{"compound": "brownmillerite-type In2Sr2O5", "system": "Sn at the In position (Sn(In)), 4a (0, 0, 0.49)", "method": "r2SCAN with HSE06 band edges", "(+1/0) defect level above the top of the valence band [eV]": 2.28, "(+1/0) defect level below the bottom of the conduction band [eV]": 0.03}